Task: estimate the r²SCAN+D3(BJ) result for monoclinic ReZrS4 (Cm).
Answer: Re-site bond length averaged over the 6 nearest neighbours 2.402 Å

Task: estimate the r²SCAN+D3(BJ) result for monoclinic Re2WS5Te (Cm).
Answer: Re-site bond length averaged over the 6 nearest neighbours 2.440 Å